Simulation summary

W [Pm-3n], Sc substituting for W (12-fold site), 1 in 32
functional: PET-OMat-S (machine-learned potential)
substitution energy E_sub: 1.03 eV

orthorhombic Ba4AgAuO6 (barium silver gold oxide) [Cmcm], S incorporated on the O sublattice (site 3 of 3), 1/12 substitution
functional: HSE
remark: doubtful: it includes the strain energy of another functional's geometry
substitution energy E_sub: 1.05 eV